Calculations on the reaction Si-O + H2O → Si-OH + H-O of one molecule with one Si-O bond in bond-switch-generated a-SiO2 of normal density (single typical site: bond length 1.61 Å, Si under attack with 4 O neighbors, departing O with 2 Si neighbors and a bond angle of 166°) with PBE0-D3(BJ) on r2SCAN+rVV10 geometries (remark: the glass is a bond-switching model; the highest of 2 saddles; the attacked bond doesn't fully break; a higher saddle may lie on the way) yield a theoretical electronic gap of the cell at k = 0 in the transition state (TS) of 7.90 eV.
Calculations on Fe on Si's site in β-Si3N4 (P63/m) (charge -1, 5 unpaired electrons, no free-carrier scattering, 1e20 defects/cm³) with HSE06 (partly with r2SCAN force constants) + T-matrix and Boltzmann transport (remark: the same calculation in r2SCAN missed its lab check on dopants that give free carriers; the defect's scattering is probably a little low; leaves out scattering by the defect's spin or reorientation; this method makes the pure crystal's conductivity far too high) yield a defect contribution to the mean phonon scattering rate at 2 THz of 0.71 ns⁻¹, a defect contribution to the mean phonon scattering rate at 3 THz of 11 ns⁻¹, a defect contribution to the mean phonon scattering rate at 4 THz of 30 ns⁻¹, a defect contribution to the mean phonon scattering rate at 6 THz of 200 ns⁻¹, a defect contribution to the mean phonon scattering rate at 8 THz of 150 ns⁻¹ and a defect contribution to the mean phonon scattering rate at 12 THz of 120 ns⁻¹.
Calculations on a random distribution of Cl on the C sublattice of tantalum carbide (Fm-3m) (5.8 defects per 100 lattice sites, i.e. 12% of the C sublattice, static lattice, directionally averaged) with LDA + Kubo-Greenwood on PBEsol geometries (remark: not checked against measurements) yield a residual electrical resistivity of 75.6 μΩ·cm and a specific residual resistivity of the defects ρ_0/c of 13 μΩ cm per % of sites.
Calculations on the ionization of aqueous C2H8O7P2 to C2H7O7P2⁻ and H⁺ (ligand, in any protonation state: 1-hydroxyethane-1,1-diphosphonate) with r2SCAN-D4/SMD//B3LYP-D4 with no outer waters and a literature proton hydration energy (remark: the same calculation in ωB97M-V/SMD missed its lab check; the method's mean absolute error on like measurements is 3.4 log units) yield an acid dissociation exponent at 25 °C of -2.6.
Calculations on the reaction [C6H17N2Si]* + Ru(EtCp)2 → EtCp* + [C6H17N2Si]Ru(EtCp)* (Ru(EtCp)2 = bis(ethylcyclopentadienyl)ruthenium) at a full inhibitor layer of bis(dimethylamino)dimethylsilane (bound by SiMe2(NMe2)2 → SiC6H17N2* + ½ H2; 1.9 per nm²) on Ru(0001) (clean surface) (cell footprint 1.57 nm²) with rev-vdW-DF2//r2SCAN+rVV10 (remark: not checked against measurements; a structure isn't fully relaxed; from a constrained structure, not a true saddle) yield a transition-state energy relative to the separated reactants of 4.12 eV and a reaction barrier from the adsorbed state of 4.77 eV.
Calculations on substitutional Zn at the Al site 2.5 Å below the Al/Sc-terminated Al3Sc(111) surface with rev-vdW-DF2 (remark: this method missed its lab check on pure metals) yield a ΔE_sub (Zn from Zn(s), Al to Al(s)) of 0.24 eV and an E_segr from a like site at 4.9 Å depth to this site (negative if exothermic) of 0.09 eV.
Calculations on C substituting for Si at the coincidence interface of tetragonal WSi2(110) with Si-terminated 3C-SiC(111) (areal solute density 1/0.71 nm⁻², commensurate 4:9 surface cells, θ = 0.2°, ε(SiC) = -1.7%, -2.5%) with DFT-r2SCAN (remark: this method missed its lab check; an idealized interface, with no sites tried inside the SiC; a lower, rearranged form isn't counted; may not be fully relaxed) yield a Rice-Wang change in work of separation per solute atom, solute on the WSi2 fracture surface (negative if embrittling) of -0.14 eV and a ΔW_sep/A, solute on the WSi2 fracture surface of -0.03 J m⁻².
Calculations on the reaction MoOCl4 → MoOCl3* + Cl* at a full inhibitor layer of acetylacetone (enol) (bound by Hacac → C5H7O2* + ½ H2; 3.4 per nm²) on bare TiN(100) (1.78 nm² cell, gas at 10 Pa) with transition-state theory on optB88-vdW//r2SCAN+rVV10 (remark: not checked against measurements; each molecule is taken to wait as the bound ion; its electronic state is in doubt; the adsorbed precursor is ionized, so this holds only at about one per cell; with estimated vibrations) yield an Arrhenius E_a of the reaction from the adsorbed state at 400 °C of 1.64 eV, a log10 of the rate constant from the adsorbed state in s⁻¹ at 400 °C of -1.4 and a log10 of the forward rate per site in s⁻¹ at 400 °C, ignoring the reverse reaction of -1.4.